First-principles data

Task: estimate the r²SCAN with HSE06 band edges result for a substitutional Mg impurity at the Sc site in NH<sub>4</sub>ScAs<sub>2</sub>O<sub>7</sub> in P2<sub>1</sub>/c, #14 (remark: further charges may be stable; The perfect crystal gains by a distortion that a defect or a carrier set off in another calculation, so it is probably unstable at 0 K, and these numbers are for the undistorted form).
Answer: full width at half maximum of the emission band at 300 K for electron capture at charge 0 0.80 eV

Q: What does HSE06 hybrid DFT give for P on the Al site in ordered Ga<sub>0.25</sub>Al<sub>0.75</sub>P in P-43m, #215?
A: The full width at half maximum of the emission band at 300 K for hole capture at charge +1 is 0.31 eV.